According to DD-PBE0 on HSE06 geometries, F_O–Zn_Ga in beta-Ga2O3 (C2/m, monoclinic) (charge +1, spin 1/2, on the Ga site with 4 O at a mean 1.84 Å and the O site with 3 Ga at a mean 1.91 Å, about C1 symmetry, nucleus: O with 3 Ga at 1.88 to 2.04 Å, 2.39 Å from the atom with the most spin) has an isotropic hyperfine interaction with the oxygen-17 nucleus of -56.9 MHz, an electron–nuclear dipolar coupling constant T for ¹⁷O (A∥ = A_iso + 2T) of -44.2 MHz, a ¹⁷O NQCC of 0.75 MHz and a N↑ − N↓ in the atom's Voronoi cell of 0.262 electrons. According to PBEsol on HSE06 geometries, N on O's site next to a vacancy of Al in theta-Al2O3 (C2/m) (charge -2, spin 1, on the Al site with 4 O at a mean 1.77 Å and the O site with 3 Al at a mean 1.83 Å, about Cs symmetry, nucleus: O with 4 Al at 1.80 to 2.03 Å, 2.68 Å from the atom with the most spin, mean of 2 alike) has an isotropic hyperfine interaction with the oxygen-17 nucleus of -3.64 MHz, an electron–nuclear dipolar coupling constant T for ¹⁷O (A∥ = A_iso + 2T) of -2.64 MHz, a ¹⁷O NQCC of -0.90 MHz and a N↑ − N↓ in the atom's Voronoi cell of 0.029 electrons. According to DD-PBE0 on HSE06 geometries, a Hg_Zr center in monoclinic ZrO2 (charge -1, spin 1/2, about C1 symmetry, nucleus: O with 2 Zr at 2.01 to 2.10 Å and 1 Hg at 2.12 Å, 2.69 Å from the atom with the most spin) (remark: this charge is never the stable one) has an isotropic hyperfine interaction with the oxygen-17 nucleus of -49.0 MHz, an electron–nuclear dipolar coupling constant T for ¹⁷O (A∥ = A_iso + 2T) of -32.5 MHz, a ¹⁷O NQCC of -5.54 MHz and a N↑ − N↓ in the atom's Voronoi cell of 0.192 electrons. According to HSE06 hybrid DFT, an Au_Mg center in MgO (charge 0, spin 1/2, about D4h symmetry, nucleus: O with 5 Mg at 1.93 to 2.10 Å and 1 Au at 2.36 Å, 2.36 Å from the atom with the most spin, mean of 2 alike) has an isotropic hyperfine interaction with the oxygen-17 nucleus of 10.5 MHz, an electron–nuclear dipolar coupling constant T for ¹⁷O (A∥ = A_iso + 2T) of 1.20 MHz, a ¹⁷O NQCC of 0.10 MHz, a N↑ − N↓ in the atom's Voronoi cell of -0.013 electrons, a site-projected net spin of s character (PAW sphere) of -0.001 electrons and a p-orbital spin population in the atom's PAW sphere of -0.010 electrons. At the DD-PBE0 on HSE06 geometries level, Hf_La–V_La in A-type La2O3 (charge -1, spin 1/2, about C1 symmetry, nucleus: O with 1 Hf at 2.09 Å, 1 O at 2.20 Å and 2 La at 2.41 to 2.56 Å, part of the defect, 2.2 Å from the atom with the most spin) (remark: this charge is never the stable one; not fully relaxed) shows an isotropic hyperfine interaction with the oxygen-17 nucleus of -66.5 MHz, an electron–nuclear dipolar coupling constant T for ¹⁷O (A∥ = A_iso + 2T) of -72.7 MHz, a ¹⁷O NQCC of -7.20 MHz and a N↑ − N↓ in the atom's Voronoi cell of 0.461 electrons. According to PBEsol on HSE06 geometries, a S_O center in ordered Hf0.5Zr0.5O2 (Pc, monoclinic) (polar orthorhombic phase, Hf and Zr in alternate (001) planes, charge +1, spin 1/2, on the O site with 2 Hf and 1 Zr at a mean 2.11 Å, about C1 symmetry, nucleus: O with 2 Zr at 2.05 to 2.14 Å and 1 Hf at 2.14 Å, 3.02 Å from the atom with the most spin) (remark: this charge is never the stable one) has an isotropic hyperfine interaction with the oxygen-17 nucleus of -5.43 MHz, an electron–nuclear dipolar coupling constant T for ¹⁷O (A∥ = A_iso + 2T) of -3.16 MHz, a ¹⁷O NQCC of 1.87 MHz and a N↑ − N↓ in the atom's Voronoi cell of 0.020 electrons. At the DD-PBE0 on HSE06 geometries level, Ti_Hf–Li_i in monoclinic HfO2 (P21/c, monoclinic) (charge -1, spin 1, about C1 symmetry, nucleus: O with 1 Li at 2.14 Å, 3 Hf at 2.16 to 2.22 Å and 1 Ti at 2.29 Å, 2.29 Å from the atom with the most spin) shows an isotropic hyperfine interaction with the oxygen-17 nucleus of 0.98 MHz, an electron–nuclear dipolar coupling constant T for ¹⁷O (A∥ = A_iso + 2T) of -0.81 MHz, a ¹⁷O NQCC of 0.78 MHz and a N↑ − N↓ in the atom's Voronoi cell of 0.028 electrons. At the r2SCAN on HSE06 geometries level, S on O's site next to interstitial O in alpha-quartz SiO2 (P3221) (charge -1, spin 1/2, about C1 symmetry, nucleus: O with 2 Si at 1.60 to 1.64 Å, 3.03 Å from the atom with the most spin) (remark: this charge is never the stable one; in a test radical the isotropic part was over 25% off the all-electron value) shows an isotropic hyperfine interaction with the oxygen-17 nucleus of -2.51 MHz and an electron–nuclear dipolar coupling constant T for ¹⁷O (A∥ = A_iso + 2T) of -1.65 MHz. According to HSE06 hybrid DFT, an Ir_In center in bixbyite In2O3 (Ia-3, cubic) (charge +2, spin 1, on the In site with 6 O at a mean 2.18 Å, about Ci symmetry, nucleus: O with 1 Ir at 1.91 Å and 3 In at 2.27 to 2.40 Å, 1.91 Å from the atom with the most spin, mean of 2 alike) has an isotropic hyperfine interaction with the oxygen-17 nucleus of -9.08 MHz, an electron–nuclear dipolar coupling constant T for ¹⁷O (A∥ = A_iso + 2T) of 9.76 MHz, a ¹⁷O NQCC of -3.44 MHz, a nuclear quadrupole coupling asymmetry η of 0.34, a N↑ − N↓ in the atom's Voronoi cell of 0.228 electrons and a site-projected net spin of s character (PAW sphere) of 0.004 electrons. According to DD-PBE0 on HSE06 geometries, Al_Zn–Cu_Zn in ZnO (charge +1, spin 1/2, about Cs symmetry, nucleus: O with 4 Zn at 1.97 to 1.98 Å, 4.98 Å from the atom with the most spin) has an isotropic hyperfine interaction with the oxygen-17 nucleus of -1.20 MHz, an electron–nuclear dipolar coupling constant T for ¹⁷O (A∥ = A_iso + 2T) of -0.61 MHz, a ¹⁷O NQCC of -0.31 MHz and a N↑ − N↓ in the atom's Voronoi cell of 0.003 electrons. According to PBEsol on HSE06 geometries, La_Hf–H_i in zircon-type HfSiO4 (charge +2, spin 1, about C1 symmetry, nucleus: O with 1 Si at 1.66 Å and 2 Hf at 2.19 to 2.29 Å, 2.25 Å from the atom with the most spin) (remark: the defect's images may have set the spin's place) has an isotropic hyperfine interaction with the oxygen-17 nucleus of -17.1 MHz, an electron–nuclear dipolar coupling constant T for ¹⁷O (A∥ = A_iso + 2T) of -25.1 MHz, a ¹⁷O NQCC of 3.56 MHz and a N↑ − N↓ in the atom's Voronoi cell of 0.315 electrons. At the r2SCAN on HSE06 geometries level, O_i–O_i in cubic Y2O3 (charge -1, spin 1/2, about C1 symmetry, nucleus: O with 1 O at 2.22 Å and 4 Y at 2.26 to 2.36 Å, 2.22 Å from the atom with the most spin) (remark: this charge is never the stable one; in a test radical the isotropic part was over 25% off the all-electron value) shows an isotropic hyperfine interaction with the oxygen-17 nucleus of -84.2 MHz and an electron–nuclear dipolar coupling constant T for ¹⁷O (A∥ = A_iso + 2T) of -59.4 MHz.